Calculations on interstitial Cu in α-Al2O3 (R-3c) (charge +1) with r2SCAN + T-matrix (remark: not checked against measurements; the defect's scattering is probably a little low; a weak resonance can come from the cell's size; rough, as an atom is too loosely held to be harmonic) yield a resonant phonon-scattering frequency of 1.8 THz.
With r2SCAN + T-matrix, we obtain for chlorine at the arsenic position (Cl$_\text{As}$) in AlAs (aluminum arsenide) (defect charge of +2) (remark: not checked against measurements; the defect's scattering is probably a little low; a weak resonance can come from the cell's size; rough, as an atom is too loosely held to be harmonic) a resonant phonon-scattering frequency of 0.22 THz.
With r2SCAN + T-matrix, we obtain for tantalum at the zinc position (Ta$_\text{Zn}$) in ZnInGaO$_4$ (zinc indium gallium oxide) (R3m, #160) (ordered cell, defect charge +3) (remark: not checked against measurements; the defect's scattering is probably a little low; a weak resonance can come from the cell's size; the real, disordered material conducts heat much less well) a resonant phonon-scattering frequency of 1.9 THz.
Calculations on nitrogen in an interstitial position (N$_\text{i}$) in zinc-blende BAs (defect charge of +1) with r2SCAN + T-matrix (remark: not checked against measurements; rough, as an atom is too loosely held to be harmonic) yield a resonant phonon-scattering frequency of 2.9 THz.
Calculations on vanadium at the carbon position in 4H-SiC (4H structure, vanadium shifted off the quasicubic carbon site to an interstitial-like position next to the vacancy, charge state +3) with HSE06 (partly with r2SCAN force constants) + T-matrix (remark: not checked against measurements; the defect's scattering is probably a little low; a weak resonance can come from the cell's size; from a small supercell, whose images affect the defect strongly) yield a resonant phonon-scattering frequency of 4.3 THz.
Calculations on ruthenium at the silicon position (Ru$_\text{Si}$) in zinc-blende GeSi (ordered structure, neutral charge state) with HSE06 (partly with r2SCAN force constants) + T-matrix (remark: not checked against measurements; from a small supercell, whose images affect the defect strongly; the real, disordered material conducts heat much less well) yield a resonant phonon-scattering frequency of 2.2 THz.
Calculations on Cu on Al's site in zinc-blende AlP (F-43m) (charge -2) with r2SCAN + T-matrix (remark: not checked against measurements; the defect's scattering is probably a little low; a weak resonance can come from the cell's size) yield a resonant phonon-scattering frequency of 2.9 THz.
Calculations on interstitial Fe in zinc-blende GaAs (F-43m) (charge +1, 3 unpaired electrons) with r2SCAN + T-matrix (remark: not checked against measurements; the defect's scattering is probably a little low; a weak resonance can come from the cell's size; leaves out scattering by the defect's spin or reorientation) yield a resonant phonon-scattering frequency of 1.4 THz.
With HSE06 (partly with r2SCAN force constants) + T-matrix, we obtain for interstitial Cu in wurtzite GaN (P63mc) (charge +1) (remark: not checked against measurements; the defect's scattering is probably a little low; a weak resonance can come from the cell's size) a resonant phonon-scattering frequency of 2.8 THz.
Calculations on arsenic at the boron position (As$_\text{B}$) in c-BP (uncharged) with r2SCAN + T-matrix (remark: not checked against measurements; rough, as its electronic state depends on the k-points) yield a resonant phonon-scattering frequency of 3.5 THz.
With HSE06 (partly with r2SCAN force constants) + T-matrix, we obtain for Ta on Si's site in diamond cubic Si (Fd-3m) (neutral, 1 unpaired electron) (remark: not checked against measurements; leaves out scattering by the defect's spin or reorientation; rough, as its electronic state depends on the k-points) a resonant phonon-scattering frequency of 1.9 THz.
Calculations on a vacancy on O's site in rutile SnO2 (P42/mnm) (neutral) with PBEsol (partly with r2SCAN force constants) + T-matrix (remark: not checked against measurements; a lower structure may have been missed; this charge state may not be the stable one) yield a resonant phonon-scattering frequency of 1.7 THz.
Calculations on antimony at the zirconium position (Sb$_\text{Zr}$) in m-ZrO$_2$ (defect charge of +1) with HSE06 (partly with r2SCAN force constants) + T-matrix (remark: not checked against measurements; the defect's scattering is probably a little low; a weak resonance can come from the cell's size; the host's anharmonic force constants fit less well than usual) yield a resonant phonon-scattering frequency of 2.2 THz.
Calculations on fluorine in an interstitial position (F$_\text{i}$) in GaP (gallium phosphide) (defect charge of -1) with PBEsol (partly with r2SCAN force constants) + T-matrix (remark: not checked against measurements; the defect's scattering is probably a little low; a weak resonance can come from the cell's size) yield a resonant phonon-scattering frequency of 2.2 THz.
Calculations on Er on Mg's site in MgO (Fm-3m) (charge +1) with r2SCAN + T-matrix (remark: not checked against measurements; the defect's scattering is probably a little low; a weak resonance can come from the cell's size) yield a resonant phonon-scattering frequency of 3.8 THz.
Calculations on boron at the arsenic position (B$_\text{As}$) in InAs (indium arsenide) (defect charge of -2) with r2SCAN + T-matrix (remark: not checked against measurements; the defect's scattering is probably a little low; a weak resonance can come from the cell's size; the host's gap nearly or wholly closes in this functional) yield a resonant phonon-scattering frequency of 2.4 THz.
Calculations on chromium at the boron position (Cr$_\text{B}$) in c-BN (q = +1, 2 unpaired spins) with HSE06 (partly with r2SCAN force constants) + T-matrix (remark: not checked against measurements; the defect's scattering is probably a little low; a weak resonance can come from the cell's size; leaves out scattering by the defect's spin or reorientation; from a small supercell, whose images affect the defect strongly) yield a resonant phonon-scattering frequency of 7.0 THz.
Calculations on Ba on C's site in C (Fd-3m) (neutral) with HSE06 (partly with r2SCAN force constants) + T-matrix (remark: not checked against measurements; from a small supercell, whose images affect the defect strongly) yield a resonant phonon-scattering frequency of 5.4 THz.
With r2SCAN + T-matrix, we obtain for oxygen in an interstitial position (O$_\text{i}$) in AlN (aluminum nitride) (defect charge +1, spin magnetic moment 1 μ$_B$) (remark: not checked against measurements; the defect's scattering is probably a little low; a weak resonance can come from the cell's size; leaves out scattering by the defect's spin or reorientation) a resonant phonon-scattering frequency of 5.7 THz.
Calculations on an oxygen substitutional (O$_\text{Ge}$) in Ge (-2 charge state, O relaxes to an interstitial-like position next to the vacated site) with r2SCAN + T-matrix (remark: not checked against measurements; rough, as its electronic state depends on the k-points; rough, as an atom is too loosely held to be harmonic; sensitive to a small gap between the defect's levels) yield a resonant phonon-scattering frequency of 1.1 THz.
With PBEsol (partly with r2SCAN force constants) + T-matrix, we obtain for Y on Si's site in beta-Si3N4 (P63/m) (charge -1) (remark: not checked against measurements; the defect's scattering is probably a little low; a weak resonance can come from the cell's size; this method makes the pure crystal's conductivity far too high) a resonant phonon-scattering frequency of 2.6 THz.
Calculations on H on P's site in zinc-blende InP (F-43m) (neutral, H relaxed off the site, like an interstitial beside a vacancy) with r2SCAN + T-matrix (remark: not checked against measurements) yield a resonant phonon-scattering frequency of 3.0 THz.
Calculations on silicon at the antimony position (Si$_\text{Sb}$) in AlSb (aluminum antimonide) (defect charge of -1) with PBEsol (partly with r2SCAN force constants) + T-matrix (remark: not checked against measurements; the defect's scattering is probably a little low; a weak resonance can come from the cell's size) yield a resonant phonon-scattering frequency of 2.8 THz.
With HSE06 (partly with r2SCAN force constants) + T-matrix, we obtain for H on O's site in wurtzite BeO (P63mc) (charge +1) (remark: not checked against measurements; the defect's scattering is probably a little low; a weak resonance can come from the cell's size) a resonant phonon-scattering frequency of 6.2 THz.